DFT results

r²SCAN predicts that Ti9N10 in R-3m has a net magnetic moment of 0.00 μB/atom.